crystal & symmetry & system & method & remark & CBM depth below vacuum [eV] \\
\hline
CaAuSb & - & (10-10)-oriented film, thickness ≈ 8 Å, Ag substituted for the outermost Au & DFT-HSE06 & - & 3.74 \\
(100)-oriented Pb$_2$OF$_2$ surface & P4$_2$/nmc, no. 137 & 16.3 Å thick film & r2SCAN+rVV10 & - & 3.09 \\
AuAsTe & C2/m & (100) surface, 5.7 Å film & DFT-PBEsol & - & 4.07 \\
Al$_2$B$_4$N$_5$P & R3, no. 146 & 2D form, 1-layer slab & HSE12s & doubtful & 3.19 \\